Computed values

PBE predicts that FeKCl3 in #62 has a density of 2.70 g/cm³, an energy above competing phases of 41 meV/atom and a cohesive energy of 3.27 eV/atom.
r2SCAN+U predicts that CsNiO2 in Pna21 has a largest atomic moment of 1.78 μB, a magnetisation of 0.00 T and a lead of parallel spins over the best other order of -283 meV per magnetic atom.
r²SCAN predicts that Ni2SrSi2 in #139 (nonmagnetic calculation) has a bulk modulus of 70 GPa.
PBE predicts that YPtSn in P-62m has a calculated band gap of 0.00 eV.
r2SCAN+rVV10 predicts that TaCuCs2S4 in #5 has a density of 4.42 g/cm³, an energy above competing phases of -18 meV/atom and a cohesive energy of 4.61 eV/atom.
r²SCAN gives Si4BiAs5 in P-3m1 a volume of 25.8 Å³ per atom.
r2SCAN+rVV10 gives CrVO5 in Pmn21 a net magnetic moment of 0.00 μB per atom.
r2SCAN+rVV10 predicts that SnZnAg2Te4 in #82 has a net magnetic moment of 0.00 μB per atom.
r2SCAN with spin-orbit coupling in second variation predicts that IrCo2TaH in #123 has an orbital moment of the most magnetic atom in r2SCAN of 0.014 μB.
r2SCAN+rVV10 gives TaICl3 in #71 a density of 4.92 g/cm³, an energy above competing phases of 15 meV/atom and a cohesive energy of 4.10 eV/atom.
r²SCAN predicts that BeBCN3 in Cmc21 has a net magnetic moment of 0.00 μB per atom.
r²SCAN predicts that palladium trifluoride in #167 has a calculated band gap of 0.00 eV.
PBE gives Os4Ta3SiB2 in #127 a density of 16.78 g/cm³, an energy above competing phases of 164 meV/atom, a cohesive energy of 7.86 eV/atom and a states at Fermi level of 0.52 per eV per atom.
r²SCAN gives Rb3Bi2Br9 in R3 a formation energy of -1.34 eV per atom.
PBE gives SnScNa in #62 a net magnetic moment of 0.00 μB per atom.
r²SCAN gives Fe4KCsO7 in #149 a density of 5.05 g/cm³, an energy above competing phases of 56 meV/atom and a cohesive energy of 4.78 eV/atom.
r²SCAN predicts that TaVN2 in P63/mmc has a largest atomic moment of 1.48 μB, a magnetisation of 0.00 T, a size of the spin polarisation at Fermi level of 0.0 % and a lead of parallel spins over the best other order of -142 meV per magnetic atom.
r2SCAN linear response, Monte Carlo predicts that FeCoF6 in #123 has a Néel temperature by linear response of 578 K.
r²SCAN gives CoVTaB5 in #63 a formation energy of -0.62 eV per atom.
HSE06 predicts that yttrium bromide in #194 has a calculated least direct gap of 4.44 eV.
HSE06+D3 gives Ga4SiAs2S in #121 a net magnetic moment of 0.00 μB per atom.
r²SCAN predicts that Pt2YLi2As2 in #166 has a density of 8.50 g/cm³, a cohesive energy of 4.48 eV/atom and a states at Fermi level of 0.269 per eV per atom.
r²SCAN predicts that KAgNiF6 in F-43m has a volume of 13.3 Å³ per atom.
r²SCAN gives beryllium fluoride in #119 a formation energy of -3.49 eV per atom. When BeF2 (amorphous) is measured, the formation enthalpy is -244.3 kcal/mol (298 K, glassy).
r2SCAN+D4 predicts that Zr2Te in P4/nmm has a calculated band gap of 0.00 eV.
r2SCAN+rVV10 predicts that AgReO4 in I41/a has a bulk modulus of 57 GPa. Experimentally, it has a bulk modulus of 31 GPa.
HSE06 predicts that CsCdAs in Cmcm has a calculated band gap of 0.81 eV.
r²SCAN gives RuOF3 in #71 a largest atomic moment of 1.19 μB, a magnetisation of 0.00 T and a lead of parallel spins over the best other order of -235 meV per magnetic atom.
r2SCAN+rVV10 gives Mg4As2Te in #166 a net magnetic moment of 0.00 μB per atom.
vdW-DF3-opt2 gives AuTlSe3 in #15 a net magnetic moment of 0.00 μB per atom.
r²SCAN gives CoMn2O6 in P42/mnm a net magnetic moment of 0.00 μB per atom.
r2SCAN+rVV10 predicts that ordered HgPSe2.5S0.5 in #9 has a volume of 25.1 Å³ per atom.